Simulation summary

HSE06 run on CaLa2Au8 (C2/m) finished: calculated bandgap energy = 0.00 eV